The reaction O-H* + MoCl5 → O-MoCl4* + HCl at a full inhibitor layer of methanesulfonic acid (bound by MeSO3H + OH* → CH3SO3* + H2O; 3.4 per nm²) on amorphous SiO2 with 4.1 OH/nm² (lateral cell area 1.45 nm², under 10 Pa of gas) was studied in transition-state theory on rev-vdW-DF2//r2SCAN+rVV10 (remark: not checked against measurements; a higher saddle may lie on the way; one patch of a glass that a learned potential made; the slab has a lower form; with estimated vibrations), where its log10 of the rate constant of the reaction from the adsorbed state in s⁻¹ (400 °C) equals -6.9.
AlN(10-10) + 6.5 Cl/nm² (adsorbed on the bare surface) (simulation cell with a 0.93 nm² cross-section parallel to the surface) was studied in RPBE//r2SCAN+rVV10 (remark: a rebuilt layer, which a real surface needn't reach), where its shift of the vacuum level from the unmodified surface (against the potential deep in the slab) equals 1.64 eV.
gaseous SnF4(OH2)⁻ (doublet, in loosely held pieces, anion of: aquatetrafluorotin) was studied in ωB97X-D3(BJ), where its shortest Sn-F distance equals 1.945 Å and its Sn-O distance equals 3.867 Å.
Within r2SCAN-D4//ωB97X-D3(BJ), the reaction LaS(g) + e⁻ → La⁺(g) + S⁻(g) + e⁻ (remark: not checked against measurements; an atom's spin-orbit lowering may be too small) is found to have a thermochemical threshold energy at 0 K of 9.11 eV.
the formation of N* and Si* from SiN* on a γ-TiAl(110) slab terminated by its Al layer was studied in RPBE//rev-vdW-DF2 (remark: not checked against measurements), where its reaction energy (each species adsorbed separately) equals -0.06 eV.
the aqueous ligand exchange [ScF(H2O)5]²⁺ + F⁻ → [ScF2(H2O)4]⁺ + H2O was studied in ωB97M-V/SMD//B3LYP-D4 with 12 explicit outer waters (remark: this method missed its lab check; the method's mean absolute error on like measurements is 1.8 log units), where its log10 of the binding constant at 25 °C equals 9.1 and its standard Gibbs energy of reaction at 25 °C equals -51.8 kJ/mol.
Within LAK on r2SCAN geometries, a Ga atom (bonded to 4 O at 1.82 to 1.90 Å) in a-Ga-Zn-O (cation ratio Ga:Zn = 2:1) (defect-free, melt-quenched sample 2) (remark: such values missed their lab check; a learned potential made the glass) is found to have a quadrupole coupling C_Q of ⁷¹Ga of -12.0 MHz.
Within rev-vdW-DF2, the decomposition of chemisorbed or physisorbed AlF2I to surface-bound AlFI and F on Al/Co-terminated CoAl(110) (remark: this method missed its lab check) is found to have an energy of the transition state relative to the gas-phase reactant of -1.28 eV.
A Cl atom (bonded to Hf of the surface) of the adsorbed product of the step SiMe3Cl → SiMe3* + Cl* on bare (-111) surface of monoclinic HfO2 (at a coverage of 0.76/nm²) was studied in PBEsol ΔSCF on r2SCAN+rVV10 geometries (remark: not checked against measurements; the product may have lower forms), where its core-level Cl 2p3/2 binding-energy shift (relative to Cl bonded to Si in gaseous SiMe3Cl) equals -2.50 eV.
Within CCSD(T)//ωB97X-D3(BJ), the gas-phase dissociative electron attachment e⁻ + SbH2(SH) → SbH2 + SH⁻ (remark: not checked against measurements) is found to have a thermochemical threshold energy at 0 K of 0.22 eV.
Within DFT-PBEsol, Sb migration by the interstitial mechanism in hexagonal La2O3 [P-3m1] (path: the lowest for long-range travel within one plane, charge -1) (remark: not checked against measurements) is found to have a migration barrier of 0.20 eV, a migration volume (positive if pressure raises the barrier) of 8.3 Å³, a slope of the migration barrier with tensile biaxial strain in the (001) plane of 19 meV/%, a slope of the migration barrier with tensile strain under uniaxial stress along [100] (minimum over orientations) of -8 meV/% and a slope of the migration barrier with tensile strain under uniaxial stress along [100] (maximum over orientations) of 15 meV/%.
Within rev-vdW-DF2 on r2SCAN+rVV10 geometries, one triplet O2 molecule in hydrogenated amorphous SiCN with 39 atomic percent hydrogen (simulated as Si36N22C28H54) (at the minimum-energy site of one simulation cell, centre 2.19 Å from the closest atom of the guest-free glass, closest contact O···H = 2.48 Å) (remark: not checked against measurements; the glass is a bond-switching model; the search can miss sites where the gas takes an electron or reacts) is found to have a solution energy (from the free gas, negative if bound) of -0.18 eV.
A Zn atom (bonded to 4 O; 3.21 Å from the defect) at an O vacancy (charge 0; the missing O was bonded to 1 Ga and 2 Zn; nearest metals Zn at 1.5 Å, Ga at 1.7 Å, Zn at 1.9 Å, Zn at 3.2 Å and Zn at 3.5 Å) in amorphous phase of InGaZnO4 (3 K/ps quench) was studied in DFT (r2SCAN) (remark: not checked against measurements; a learned potential made the glass; with the core hole its sign may differ), where its initial-state Zn 1s binding-energy shift (relative to its element's mean in the defect-free film) equals 0.37 eV and its initial-state Zn 1s binding-energy shift (relative to the same atom without the defect) equals -0.05 eV.
the aqueous cleavage of the Ge-Ge bond of Ge(OH)2-Ge on an edge of a ten-atom cage cut from germanium and capped with H, as on a (100) face (a cluster model of germanium) by HF (3 additional explicit water molecules, 1 M etchant, associative mechanism) was studied in ωB97M-V/SMD//B3LYP-D4 (remark: this method missed its lab check; ωB97M-V's barriers for Ge and SiGe are far above those from measured etch rates), where its gas-phase electronic part of the Gibbs energy barrier at 25 °C equals 49.2 kJ/mol, its continuum solvation part of the Gibbs energy barrier at 25 °C equals 14.7 kJ/mol, its zero-point part of the Gibbs energy barrier at 25 °C equals 5.5 kJ/mol, its thermal enthalpy part of the Gibbs energy barrier at 25 °C equals 0.5 kJ/mol and its entropic (-TΔS) part of the Gibbs energy barrier at 25 °C equals 52.0 kJ/mol.
Within LAK on r2SCAN geometries, a Ga atom (bonded to 4 O at 1.85 to 1.89 Å) (the higher in coupling of 2 such) in a-Ga2O3 (defect-free, melt-quenched sample 1) (remark: such values missed their lab check; a learned potential made the glass; the sign means little, as η is near 1) is found to have a quadrupole coupling C_Q of ⁷¹Ga of 10.8 MHz.
the Σ5 (001) twist grain boundary in fcc Ir was studied in RPBE (remark: the same calculation in r2SCAN missed its lab check), where its grain boundary energy equals 1.241 J/m².